Simulation summary

Within r2SCAN, Lu4MnS7 [Cm] is found to have an electron effective mass along the b axis of 0.30 m_e, a me* at 7° from a of 0.63 m_e and an electron effective mass at 7° from the normal to the ab plane of 2.3 m_e.